DFT results

Task: estimate the GGA-PBEsol result for the band of the Si-N stretch of NH2 bonded to Hf and Si (the lower in wavenumber of 2 such; one mode per cell) at the reacting site after the step N-H* + HfBr4 → N-HfBr3* + HBr on β-Si3N4(0001) with NH2 and NH coverages of 6.0 and 6.0 nm⁻² (lateral cell size 1.5 nm²) (remark: not checked against measurements; the product may have lower forms; less sure, as it couples to atoms that were held; rough, from few k-points).
Answer: IR intensity per cell summed over both in-plane directions 410 km/mol

Task: estimate the rev-vdW-DF2 result for the band of the twist of CH2 bonded to C and Si (mixed with the rock of CH3 bonded to C; one mode per cell) at the reacting site before the step O-H* + O-Si(nPr)Cl2* → (O)2Si(nPr)Cl* + HCl (earlier: Si(nPr)Cl3 binds at O-H and loses Cl as HCl) on amorphous SiO2 surface model (OH coverage = 4.1 nm⁻²) (lateral cell size 1.5 nm²) (remark: not checked against measurements; one small patch, and a learned potential made the glass).
Answer: IR intensity per cell with the field normal to the surface 11 km/mol

Q: What does GGA-PBEsol give for the band of the antisymmetric deformation of GeH3 bonded to Ge (2 modes per cell) at the reacting site after the step Ge2H6(g) → Ge2H5* + H* (at the two atoms of one dimer (bare Si and bare Ge)) on (001) face of silicon (2×1 structure, rest of the surface covered with H) (lateral cell size 2.4 nm²) (remark: not checked against measurements; the product may have lower forms)?
A: The IR intensity per cell with the field normal to the surface is 12 km/mol.

Q: What does GGA-PBEsol give for the band of the O-H stretch of OH bonded to Hf (one mode per cell) at the reacting site before the step O-H* + SiCl4 → O-SiCl3* + HCl on hydroxylated monoclinic HfO2(-111), with 2.3 terminal OH and 2.3 bridging OH per nm² (1.3 nm² cell) (remark: not checked against measurements)?
A: The IR intensity per cell with the field normal to the surface is 10 km/mol.

Q: What does GGA-PBEsol give for the band of the Ga-O stretch of O bonded to Ga and Si (mixed with the Si-O stretch of O bonded to Ga and Si; 2 modes per cell) at the reacting site after the step O-H* + O-SiH3* → (O)2SiH2* + H2 (earlier: SiH3(NiPr2) binds at O-H and loses NiPr2 as HNiPr2) on amorphous InGaZnO4 surface model (OH coverage = 6.9 nm⁻²) (lateral cell size 1.2 nm²) (remark: not checked against measurements; one small patch, and a learned potential made the glass; the product may have lower forms)?
A: The IR intensity per cell with the field normal to the surface is 16 km/mol.